| Crystal | Symmetry | Case | Method | Result |
|---|---|---|---|---|
| Pt3Ag | R-3m | (11-20) surface, 6.9 Å film | PET-OMat-S (machine-learned potential) | surface energy 1.6 J/m² |
| Sr2AlGeAs | P-1, triclinic | neutral vacancy on the Al sublattice (V_Al), 30-atom cell | r2SCAN+D3(BJ)-ATM | theoretical widest gap near the Fermi level 0.479 eV; theoretical gap between filled and empty levels 0.000 eV |